Relaxed structures from a DFT study of the etch step (*Ge)2(*GeH)Ge(NH2) + HF(g) → (*Ge)2GeF(NH2) + *GeH2 (HF breaking the Ge-Ge dimer bond) on Ge(100)-(2×1), with one H on each dimer atom

They can include metastable forms, forms that only their symmetry keeps from distorting, and reference structures, such as a clean host or a free molecule. Many lattices were held, and may come from another functional. Learned potentials proposed many of the starting structures, and made any amorphous part.

A slab (1 F, 56 Ge, 26 H and 1 N atoms), relaxed in r2SCAN+rVV10 with the first 32 atoms held:
84
Lattice="11.3135 0 0 0 11.3135 0 0 0 25" pbc="T T F"
H 3.677 0.849 6.007
H 9.331 0.846 6
H 4.808 1.98 6.007
H 10.467 1.982 6
H 0.846 3.674 6
H 6.505 3.677 6.007
H 1.982 4.811 6
H 7.637 4.808 6.007
H 3.674 6.503 6
H 9.334 6.505 6.007
H 4.811 7.639 6
H 10.465 7.637 6.007
H 0.849 9.334 6.007
H 6.503 9.331 6
H 1.98 10.465 6.007
H 7.639 10.467 6
Ge 2.828 0 6.937
Ge 8.485 0 6.937
Ge 0 2.828 6.937
Ge 5.657 2.828 6.937
Ge 2.828 5.657 6.937
Ge 8.485 5.657 6.937
Ge 0 8.485 6.937
Ge 5.657 8.485 6.937
Ge 1.414 1.414 8.352
Ge 7.071 1.414 8.352
Ge 4.243 4.243 8.352
Ge 9.899 4.243 8.352
Ge 1.414 7.071 8.352
Ge 7.071 7.071 8.352
Ge 4.243 9.899 8.352
Ge 9.899 9.899 8.352
Ge 11.292 0.022 9.762
Ge 8.511 2.803 9.765
Ge 2.806 2.852 9.762
Ge 0.018 5.636 9.763
Ge 5.639 5.675 9.764
Ge 2.854 8.46 9.765
Ge 8.462 8.507 9.762
Ge 5.678 11.293 9.762
Ge 4.243 1.416 11.095
Ge 7.078 4.242 11.098
Ge 9.896 7.072 11.098
Ge 1.414 9.898 11.093
Ge 9.901 1.412 11.27
Ge 1.41 4.241 11.257
Ge 4.249 7.069 11.266
Ge 7.072 9.902 11.261
Ge 2.83 -0.001 12.461
Ge 5.663 2.825 12.465
Ge 8.486 5.659 12.474
Ge 0.001 8.484 12.462
Ge 0.004 2.83 12.731
Ge 2.82 5.656 12.718
Ge 5.665 8.489 12.729
Ge 8.49 11.304 12.733
Ge 1.494 1.327 14.022
Ge 6.989 1.478 14.03
Ge 4.308 4.157 14.01
Ge 9.83 4.328 14.032
Ge 7.157 7.001 14.037
Ge 1.333 7.152 14.022
Ge 9.981 9.808 14.029
Ge 4.16 9.976 14.021
Ge 5.123 0.521 15.292
Ge 3.357 2.293 15.284
Ge 7.937 3.371 15.254
Ge 6.139 5.158 15.282
Ge 10.795 6.188 15.302
Ge 9.024 7.951 15.31
Ge 2.302 9.009 15.29
Ge 0.533 10.776 15.286
H 5.5 0.139 16.742
H 2.973 2.678 16.735
H 8.317 3.008 16.729
H 11.201 5.802 16.741
H 2.681 8.633 16.739
H 0.158 11.156 16.737
H 8.647 8.35 16.754
N 5.529 5.721 16.937
H 4.952 5.024 17.398
H 8.473 4.515 17.6
H 6.292 5.961 17.564
F 8.51 5.387 17.932

A slab (1 F, 56 Ge, 26 H and 1 N atoms), relaxed in r2SCAN+rVV10 with the first 32 atoms held:
84
Lattice="11.3135 0 0 0 11.3135 0 0 0 25" pbc="T T F"
H 3.677 0.849 6.007
H 9.331 0.846 6
H 4.808 1.98 6.007
H 10.467 1.982 6
H 0.846 3.674 6
H 6.505 3.677 6.007
H 1.982 4.811 6
H 7.637 4.808 6.007
H 3.674 6.503 6
H 9.334 6.505 6.007
H 4.811 7.639 6
H 10.465 7.637 6.007
H 0.849 9.334 6.007
H 6.503 9.331 6
H 1.98 10.465 6.007
H 7.639 10.467 6
Ge 2.828 0 6.937
Ge 8.485 0 6.937
Ge 0 2.828 6.937
Ge 5.657 2.828 6.937
Ge 2.828 5.657 6.937
Ge 8.485 5.657 6.937
Ge 0 8.485 6.937
Ge 5.657 8.485 6.937
Ge 1.414 1.414 8.352
Ge 7.071 1.414 8.352
Ge 4.243 4.243 8.352
Ge 9.899 4.243 8.352
Ge 1.414 7.071 8.352
Ge 7.071 7.071 8.352
Ge 4.243 9.899 8.352
Ge 9.899 9.899 8.352
Ge 11.292 0.023 9.763
Ge 8.509 2.806 9.766
Ge 2.801 2.855 9.761
Ge 0.018 5.636 9.76
Ge 5.638 5.677 9.765
Ge 2.854 8.461 9.763
Ge 8.46 8.508 9.762
Ge 5.677 11.294 9.761
Ge 4.239 1.419 11.089
Ge 7.076 4.245 11.1
Ge 9.898 7.072 11.092
Ge 1.415 9.897 11.091
Ge 9.901 1.415 11.267
Ge 1.405 4.244 11.26
Ge 4.244 7.067 11.264
Ge 7.07 9.901 11.259
Ge 2.828 0.002 12.456
Ge 5.656 2.828 12.46
Ge 8.496 5.655 12.472
Ge 0 8.485 12.458
Ge 11.31 2.836 12.736
Ge 2.813 5.662 12.72
Ge 5.658 8.486 12.725
Ge 8.486 11.308 12.722
Ge 1.491 1.329 14.02
Ge 6.994 1.491 14.013
Ge 4.293 4.152 14.014
Ge 9.825 4.331 14.05
Ge 7.17 7.01 14.027
Ge 1.315 7.143 14.026
Ge 9.973 9.809 14.016
Ge 4.158 9.979 14.016
Ge 6.201 5.106 15.225
Ge 5.134 0.523 15.279
Ge 3.357 2.281 15.286
Ge 7.965 3.336 15.283
Ge 10.778 6.194 15.327
Ge 9.022 7.966 15.318
Ge 2.293 9.012 15.273
Ge 0.522 10.78 15.277
H 5.51 0.147 16.732
H 2.984 2.667 16.739
H 8.282 2.965 16.74
H 8.633 8.414 16.74
H 2.68 8.636 16.726
H 0.15 11.157 16.73
H 11.196 5.819 16.762
N 5.942 5.596 17.052
H 5.392 6.445 17.142
H 7.428 5.736 17.468
F 8.419 5.763 17.548
H 5.462 4.868 17.574

A slab (1 F, 56 Ge, 26 H and 1 N atoms), relaxed in r2SCAN+rVV10 with the first 32 atoms held:
84
Lattice="11.3135 0 0 0 11.3135 0 0 0 25" pbc="T T F"
H 3.677 0.849 6.007
H 9.331 0.846 6
H 4.808 1.98 6.007
H 10.467 1.982 6
H 0.846 3.674 6
H 6.505 3.677 6.007
H 1.982 4.811 6
H 7.637 4.808 6.007
H 3.674 6.503 6
H 9.334 6.505 6.007
H 4.811 7.639 6
H 10.465 7.637 6.007
H 0.849 9.334 6.007
H 6.503 9.331 6
H 1.98 10.465 6.007
H 7.639 10.467 6
Ge 2.828 0 6.937
Ge 8.485 0 6.937
Ge 0 2.828 6.937
Ge 5.657 2.828 6.937
Ge 2.828 5.657 6.937
Ge 8.485 5.657 6.937
Ge 0 8.485 6.937
Ge 5.657 8.485 6.937
Ge 1.414 1.414 8.352
Ge 7.071 1.414 8.352
Ge 4.243 4.243 8.352
Ge 9.899 4.243 8.352
Ge 1.414 7.071 8.352
Ge 7.071 7.071 8.352
Ge 4.243 9.899 8.352
Ge 9.899 9.899 8.352
Ge 11.292 0.021 9.761
Ge 8.511 2.803 9.763
Ge 2.805 2.853 9.763
Ge 0.019 5.637 9.762
Ge 5.636 5.678 9.762
Ge 2.853 8.461 9.762
Ge 8.461 8.509 9.764
Ge 5.678 11.295 9.763
Ge 4.242 1.418 11.095
Ge 7.072 4.239 11.09
Ge 9.897 7.071 11.097
Ge 1.417 9.9 11.091
Ge 9.901 1.409 11.264
Ge 1.409 4.244 11.26
Ge 4.245 7.07 11.261
Ge 7.072 9.903 11.261
Ge 2.831 -0.001 12.461
Ge 5.663 2.826 12.464
Ge 8.484 5.65 12.463
Ge 0.003 8.487 12.462
Ge 0.009 2.819 12.726
Ge 2.827 5.654 12.721
Ge 5.657 8.49 12.72
Ge 8.489 11.309 12.732
Ge 1.493 1.32 14.026
Ge 6.997 1.495 14.028
Ge 4.314 4.155 14.016
Ge 9.809 4.296 14.019
Ge 7.149 6.995 14.012
Ge 1.351 7.164 14.019
Ge 9.992 9.82 14.03
Ge 4.16 9.976 14.019
Ge 10.777 6.186 15.238
Ge 5.131 0.522 15.281
Ge 3.36 2.288 15.28
Ge 7.943 3.363 15.294
Ge 6.158 5.15 15.279
Ge 9.01 7.957 15.277
Ge 2.315 9.013 15.305
Ge 0.541 10.773 15.307
H 5.503 0.148 16.735
H 2.986 2.67 16.734
H 8.332 2.986 16.739
H 11.159 5.818 16.713
H 8.637 8.307 16.736
H 2.725 8.625 16.739
H 0.156 11.169 16.748
N 5.556 5.756 16.929
H 5.135 5.023 17.491
H 6.291 6.186 17.482
H 0.046 7.345 17.582
F 0.133 8.217 17.899

A slab (1 F, 56 Ge, 26 H and 1 N atoms), relaxed in r2SCAN+rVV10 with the first 32 atoms held:
84
Lattice="11.3135 0 0 0 11.3135 0 0 0 25" pbc="T T F"
H 3.677 0.849 6.007
H 9.331 0.846 6
H 4.808 1.98 6.007
H 10.467 1.982 6
H 0.846 3.674 6
H 6.505 3.677 6.007
H 1.982 4.811 6
H 7.637 4.808 6.007
H 3.674 6.503 6
H 9.334 6.505 6.007
H 4.811 7.639 6
H 10.465 7.637 6.007
H 0.849 9.334 6.007
H 6.503 9.331 6
H 1.98 10.465 6.007
H 7.639 10.467 6
Ge 2.828 0 6.937
Ge 8.485 0 6.937
Ge 0 2.828 6.937
Ge 5.657 2.828 6.937
Ge 2.828 5.657 6.937
Ge 8.485 5.657 6.937
Ge 0 8.485 6.937
Ge 5.657 8.485 6.937
Ge 1.414 1.414 8.352
Ge 7.071 1.414 8.352
Ge 4.243 4.243 8.352
Ge 9.899 4.243 8.352
Ge 1.414 7.071 8.352
Ge 7.071 7.071 8.352
Ge 4.243 9.899 8.352
Ge 9.899 9.899 8.352
Ge 11.291 0.023 9.764
Ge 2.831 2.842 9.766
Ge 8.516 2.798 9.765
Ge 0.007 5.64 9.757
Ge 5.63 5.684 9.764
Ge 2.851 8.462 9.763
Ge 8.472 8.483 9.767
Ge 5.673 11.307 9.757
Ge 4.275 1.431 11.138
Ge 7.074 4.242 11.085
Ge 9.883 7.04 11.138
Ge 1.415 9.898 11.092
Ge 1.416 4.246 11.21
Ge 7.069 9.899 11.21
Ge 9.903 1.411 11.274
Ge 4.241 7.075 11.269
Ge 2.833 0.002 12.462
Ge 5.713 2.859 12.521
Ge 8.456 5.604 12.523
Ge 11.311 8.482 12.464
Ge 0.031 2.859 12.69
Ge 2.787 5.655 12.692
Ge 5.66 8.529 12.692
Ge 8.458 11.281 12.691
Ge 1.489 1.342 14.001
Ge 7.027 1.457 14.044
Ge 4.251 4.152 13.992
Ge 9.855 4.288 14.046
Ge 7.16 7.066 13.995
Ge 1.33 7.156 14.029
Ge 9.973 9.824 14.005
Ge 4.159 9.983 14.028
Ge 5.131 0.529 15.293
Ge 3.348 2.282 15.289
Ge 5.629 5.684 15.278
Ge 10.785 6.183 15.296
Ge 9.03 7.967 15.294
Ge 2.289 9.026 15.285
Ge 0.525 10.793 15.254
Ge 8.696 2.617 15.391
H 9.779 1.535 15.597
N 4.512 6.798 16.223
F 6.573 4.746 16.459
H 2.97 2.681 16.736
H 8.63 8.346 16.739
H 0.141 11.176 16.703
H 5.487 0.155 16.752
H 8.243 3.068 16.773
H 11.161 5.826 16.754
H 3.839 6.31 16.804
H 4.997 7.478 16.8
H 2.586 8.732 16.772

A slab (1 F, 56 Ge, 26 H and 1 N atoms), relaxed in r2SCAN+rVV10 with the first 32 atoms held:
84
Lattice="11.3135 0 0 0 11.3135 0 0 0 25" pbc="T T F"
H 3.677 0.849 6.007
H 9.331 0.846 6
H 4.808 1.98 6.007
H 10.467 1.982 6
H 0.846 3.674 6
H 6.505 3.677 6.007
H 1.982 4.811 6
H 7.637 4.808 6.007
H 3.674 6.503 6
H 9.334 6.505 6.007
H 4.811 7.639 6
H 10.465 7.637 6.007
H 0.849 9.334 6.007
H 6.503 9.331 6
H 1.98 10.465 6.007
H 7.639 10.467 6
Ge 2.828 0 6.937
Ge 8.485 0 6.937
Ge 0 2.828 6.937
Ge 5.657 2.828 6.937
Ge 2.828 5.657 6.937
Ge 8.485 5.657 6.937
Ge 0 8.485 6.937
Ge 5.657 8.485 6.937
Ge 1.414 1.414 8.352
Ge 7.071 1.414 8.352
Ge 4.243 4.243 8.352
Ge 9.899 4.243 8.352
Ge 1.414 7.071 8.352
Ge 7.071 7.071 8.352
Ge 4.243 9.899 8.352
Ge 9.899 9.899 8.352
Ge 11.289 0.025 9.764
Ge 2.832 2.841 9.766
Ge 8.515 2.798 9.767
Ge 0.004 5.641 9.758
Ge 5.632 5.681 9.764
Ge 2.852 8.462 9.761
Ge 8.473 8.481 9.766
Ge 5.672 11.31 9.757
Ge 4.279 1.438 11.143
Ge 7.073 4.242 11.089
Ge 9.875 7.033 11.145
Ge 1.415 9.898 11.088
Ge 1.411 4.24 11.205
Ge 7.072 9.902 11.204
Ge 9.901 1.411 11.277
Ge 4.241 7.074 11.264
Ge 2.83 0.006 12.456
Ge 5.712 2.866 12.535
Ge 8.444 5.603 12.538
Ge 11.307 8.482 12.457
Ge 0.029 2.86 12.694
Ge 2.783 5.651 12.68
Ge 5.663 8.531 12.68
Ge 8.454 11.282 12.693
Ge 1.492 1.343 14.003
Ge 4.241 4.165 13.999
Ge 1.322 7.147 14.014
Ge 7.144 7.075 14.003
Ge 9.97 9.819 14.004
Ge 4.164 9.99 14.012
Ge 7.03 1.459 14.056
Ge 9.85 4.284 14.058
Ge 5.129 0.53 15.295
Ge 3.347 2.287 15.294
Ge 5.64 5.67 15.294
Ge 10.78 6.184 15.299
Ge 9.024 7.967 15.297
Ge 2.284 9.028 15.257
Ge 0.52 10.792 15.255
Ge 8.742 2.569 15.39
H 9.834 1.477 15.476
F 6.728 4.601 16.204
H 3.727 6.406 16.632
N 4.727 6.559 16.604
H 2.964 2.677 16.74
H 4.92 7.548 16.694
H 8.634 8.354 16.742
H 2.635 8.68 16.726
H 0.16 11.151 16.714
H 5.477 0.141 16.751
H 8.374 2.935 16.821
H 11.169 5.834 16.754

A slab (1 F, 56 Ge, 26 H and 1 N atoms), relaxed in r2SCAN+rVV10 with the first 32 atoms held:
84
Lattice="11.3135 0 0 0 11.3135 0 0 0 25" pbc="T T F"
H 3.677 0.849 6.007
H 9.331 0.846 6
H 4.808 1.98 6.007
H 10.467 1.982 6
H 0.846 3.674 6
H 6.505 3.677 6.007
H 1.982 4.811 6
H 7.637 4.808 6.007
H 3.674 6.503 6
H 9.334 6.505 6.007
H 4.811 7.639 6
H 10.465 7.637 6.007
H 0.849 9.334 6.007
H 6.503 9.331 6
H 1.98 10.465 6.007
H 7.639 10.467 6
Ge 2.828 0 6.937
Ge 8.485 0 6.937
Ge 0 2.828 6.937
Ge 5.657 2.828 6.937
Ge 2.828 5.657 6.937
Ge 8.485 5.657 6.937
Ge 0 8.485 6.937
Ge 5.657 8.485 6.937
Ge 1.414 1.414 8.352
Ge 7.071 1.414 8.352
Ge 4.243 4.243 8.352
Ge 9.899 4.243 8.352
Ge 1.414 7.071 8.352
Ge 7.071 7.071 8.352
Ge 4.243 9.899 8.352
Ge 9.899 9.899 8.352
Ge 11.289 0.025 9.765
Ge 2.832 2.841 9.766
Ge 8.515 2.798 9.766
Ge 0.004 5.641 9.757
Ge 5.633 5.681 9.764
Ge 2.851 8.461 9.761
Ge 8.473 8.482 9.766
Ge 5.671 11.311 9.757
Ge 4.278 1.439 11.144
Ge 7.073 4.241 11.089
Ge 9.875 7.032 11.142
Ge 1.414 9.898 11.09
Ge 1.411 4.241 11.206
Ge 7.072 9.904 11.203
Ge 9.902 1.412 11.276
Ge 4.24 7.074 11.264
Ge 2.831 0.006 12.46
Ge 5.71 2.87 12.537
Ge 8.445 5.602 12.536
Ge 11.304 8.483 12.457
Ge 0.028 2.861 12.694
Ge 2.783 5.652 12.683
Ge 5.664 8.532 12.676
Ge 8.454 11.285 12.692
Ge 1.491 1.345 14.004
Ge 4.24 4.168 14.006
Ge 1.318 7.148 14.015
Ge 7.145 7.076 13.995
Ge 9.969 9.822 14.004
Ge 4.165 9.986 14.015
Ge 7.028 1.462 14.054
Ge 9.849 4.283 14.058
Ge 5.13 0.528 15.296
Ge 3.347 2.285 15.297
Ge 5.651 5.672 15.296
Ge 10.776 6.186 15.297
Ge 9.02 7.969 15.292
Ge 2.283 9.029 15.261
Ge 0.518 10.795 15.256
Ge 8.742 2.569 15.389
H 9.833 1.473 15.468
F 6.787 4.632 16.183
H 3.712 6.445 16.564
N 4.721 6.509 16.628
H 2.964 2.674 16.743
H 8.622 8.352 16.736
H 2.635 8.674 16.728
H 0.156 11.154 16.715
H 5.482 0.145 16.753
H 8.38 2.928 16.823
H 11.163 5.839 16.754
H 4.984 7.464 16.836

A slab (1 F, 56 Ge, 26 H and 1 N atoms), relaxed in r2SCAN+rVV10 with the first 32 atoms held:
84
Lattice="11.3135 0 0 0 11.3135 0 0 0 25" pbc="T T F"
H 3.677 0.848 6.007
H 9.331 0.846 6
H 4.808 1.98 6.007
H 10.467 1.982 6
H 0.846 3.674 6
H 6.505 3.677 6.007
H 1.982 4.811 6
H 7.637 4.808 6.007
H 3.674 6.503 6
H 9.334 6.505 6.007
H 4.811 7.639 6
H 10.465 7.637 6.007
H 0.848 9.334 6.007
H 6.503 9.331 6
H 1.98 10.465 6.007
H 7.639 10.467 6
Ge 2.828 0 6.937
Ge 8.485 0 6.937
Ge 0 2.828 6.937
Ge 5.657 2.828 6.937
Ge 2.828 5.657 6.937
Ge 8.485 5.657 6.937
Ge 0 8.485 6.937
Ge 5.657 8.485 6.937
Ge 1.414 1.414 8.352
Ge 7.071 1.414 8.352
Ge 4.243 4.243 8.352
Ge 9.899 4.243 8.352
Ge 1.414 7.071 8.352
Ge 7.071 7.071 8.352
Ge 4.243 9.899 8.352
Ge 9.899 9.899 8.352
Ge 11.292 0.021 9.767
Ge 2.831 2.841 9.767
Ge 8.517 2.797 9.767
Ge 0.007 5.64 9.759
Ge 5.632 5.682 9.767
Ge 2.851 8.461 9.764
Ge 8.471 8.483 9.768
Ge 5.673 11.307 9.758
Ge 4.276 1.431 11.141
Ge 7.073 4.24 11.09
Ge 9.882 7.038 11.141
Ge 1.416 9.897 11.098
Ge 1.414 4.244 11.212
Ge 7.068 9.899 11.211
Ge 9.903 1.41 11.277
Ge 4.239 7.072 11.27
Ge 2.833 0.003 12.47
Ge 5.709 2.859 12.528
Ge 8.454 5.605 12.528
Ge 11.311 8.48 12.469
Ge 0.03 2.858 12.696
Ge 2.783 5.654 12.696
Ge 5.657 8.53 12.691
Ge 8.456 11.281 12.696
Ge 1.489 1.342 14.011
Ge 4.246 4.154 14
Ge 7.156 7.069 13.996
Ge 1.329 7.153 14.036
Ge 9.972 9.824 14.009
Ge 4.16 9.983 14.035
Ge 7.026 1.459 14.052
Ge 9.852 4.288 14.053
Ge 5.131 0.528 15.304
Ge 3.346 2.284 15.303
Ge 5.64 5.674 15.281
Ge 10.781 6.183 15.305
Ge 9.026 7.968 15.299
Ge 2.292 9.022 15.293
Ge 0.526 10.788 15.26
Ge 8.711 2.602 15.393
H 9.797 1.516 15.558
N 4.541 6.764 16.27
F 6.614 4.709 16.417
H 2.966 2.687 16.748
H 8.62 8.352 16.743
H 0.143 11.169 16.71
H 5.49 0.148 16.761
H 8.287 3.025 16.793
H 11.159 5.822 16.761
H 5.031 7.442 16.845
H 2.595 8.722 16.777
H 3.877 6.267 16.855

A slab (1 F, 56 Ge, 26 H and 1 N atoms), relaxed in r2SCAN+rVV10 with the first 32 atoms held:
84
Lattice="11.3135 0 0 0 11.3135 0 0 0 25" pbc="T T F"
H 3.677 0.849 6.007
H 9.331 0.846 6
H 4.808 1.98 6.007
H 10.467 1.982 6
H 0.846 3.674 6
H 6.505 3.677 6.007
H 1.982 4.811 6
H 7.637 4.808 6.007
H 3.674 6.503 6
H 9.334 6.505 6.007
H 4.811 7.639 6
H 10.465 7.637 6.007
H 0.849 9.334 6.007
H 6.503 9.331 6
H 1.98 10.465 6.007
H 7.639 10.467 6
Ge 2.828 0 6.937
Ge 8.485 0 6.937
Ge 0 2.828 6.937
Ge 5.657 2.828 6.937
Ge 2.828 5.657 6.937
Ge 8.485 5.657 6.937
Ge 0 8.485 6.937
Ge 5.657 8.485 6.937
Ge 1.414 1.414 8.352
Ge 7.071 1.414 8.352
Ge 4.243 4.243 8.352
Ge 9.899 4.243 8.352
Ge 1.414 7.071 8.352
Ge 7.071 7.071 8.352
Ge 4.243 9.899 8.352
Ge 9.899 9.899 8.352
Ge 11.294 0.02 9.764
Ge 8.511 2.801 9.762
Ge 2.805 2.853 9.764
Ge 0.02 5.637 9.759
Ge 5.635 5.679 9.763
Ge 2.851 8.462 9.765
Ge 8.459 8.511 9.763
Ge 5.677 11.295 9.761
Ge 4.238 1.413 11.096
Ge 7.075 4.241 11.088
Ge 9.901 7.074 11.088
Ge 1.418 9.902 11.098
Ge 9.902 1.411 11.266
Ge 1.409 4.246 11.26
Ge 4.249 7.077 11.265
Ge 7.063 9.901 11.262
Ge 5.662 2.827 12.458
Ge 8.487 5.659 12.452
Ge 11.312 8.488 12.461
Ge 2.839 11.305 12.474
Ge 0.003 2.828 12.727
Ge 2.819 5.668 12.719
Ge 5.651 8.496 12.736
Ge 8.481 11.309 12.726
Ge 1.493 1.329 14.019
Ge 6.984 1.486 14.025
Ge 4.298 4.152 14.006
Ge 9.822 4.326 14.015
Ge 7.163 7.01 14.005
Ge 1.333 7.163 14.027
Ge 9.976 9.818 14.023
Ge 4.159 9.971 14.051
Ge 6.196 5.119 15.213
Ge 5.132 0.518 15.303
Ge 3.361 2.284 15.287
Ge 7.966 3.346 15.275
Ge 10.783 6.188 15.281
Ge 9.013 7.956 15.29
Ge 2.295 9.016 15.309
Ge 0.525 10.782 15.284
F 5.401 8.21 16.425
H 2.98 2.689 16.734
H 8.312 3.008 16.741
H 11.16 5.799 16.732
H 5.462 7.25 16.703
H 8.627 8.325 16.74
H 0.133 11.176 16.728
H 5.513 0.164 16.757
H 2.632 8.639 16.765
N 5.676 5.749 16.944
H 4.863 5.248 17.289
H 6.418 5.619 17.627

A slab (56 Ge, 25 H and 1 N atoms), relaxed in r2SCAN+rVV10 with the first 32 atoms held:
82
Lattice="11.3135 0 0 0 11.3135 0 0 0 25" pbc="T T F"
H 3.677 0.849 6.007
H 9.331 0.846 6
H 4.808 1.98 6.007
H 10.467 1.982 6
H 0.846 3.674 6
H 6.505 3.677 6.007
H 1.982 4.811 6
H 7.637 4.808 6.007
H 3.674 6.503 6
H 9.334 6.505 6.007
H 4.811 7.639 6
H 10.465 7.637 6.007
H 0.849 9.334 6.007
H 6.503 9.331 6
H 1.98 10.465 6.007
H 7.639 10.467 6
Ge 2.828 0 6.937
Ge 8.485 0 6.937
Ge 0 2.828 6.937
Ge 5.657 2.828 6.937
Ge 2.828 5.657 6.937
Ge 8.485 5.657 6.937
Ge 0 8.485 6.937
Ge 5.657 8.485 6.937
Ge 1.414 1.414 8.352
Ge 7.071 1.414 8.352
Ge 4.243 4.243 8.352
Ge 9.899 4.243 8.352
Ge 1.414 7.071 8.352
Ge 7.071 7.071 8.352
Ge 4.243 9.899 8.352
Ge 9.899 9.899 8.352
Ge 11.293 0.021 9.762
Ge 8.51 2.803 9.764
Ge 2.803 2.855 9.763
Ge 0.018 5.637 9.761
Ge 5.637 5.677 9.762
Ge 2.853 8.459 9.763
Ge 8.46 8.51 9.762
Ge 5.677 11.295 9.761
Ge 4.242 1.419 11.092
Ge 7.072 4.24 11.093
Ge 9.893 7.07 11.094
Ge 1.415 9.897 11.091
Ge 9.903 1.412 11.265
Ge 1.408 4.245 11.261
Ge 4.246 7.069 11.264
Ge 7.069 9.903 11.26
Ge 5.66 2.827 12.464
Ge 8.485 5.651 12.465
Ge 11.311 8.484 12.458
Ge 2.831 11.311 12.458
Ge 8.483 -0.001 12.727
Ge 0.002 2.83 12.729
Ge 2.824 5.658 12.722
Ge 5.659 8.488 12.724
Ge 1.497 1.331 14.018
Ge 6.995 1.497 14.026
Ge 4.313 4.16 14.016
Ge 9.815 4.315 14.027
Ge 7.155 6.996 14.019
Ge 1.333 7.155 14.02
Ge 9.981 9.82 14.02
Ge 4.162 9.979 14.022
Ge 5.131 0.528 15.284
Ge 3.36 2.293 15.281
Ge 7.947 3.364 15.287
Ge 6.162 5.148 15.278
Ge 10.786 6.183 15.281
Ge 9.021 7.953 15.281
Ge 2.3 9.014 15.287
Ge 0.533 10.782 15.282
H 5.505 0.153 16.738
H 2.978 2.674 16.734
H 8.324 2.986 16.735
H 11.164 5.808 16.735
H 8.634 8.331 16.732
H 2.679 8.631 16.735
H 0.151 11.165 16.732
N 5.558 5.736 16.935
H 5.042 5.015 17.431
H 6.307 6.056 17.542
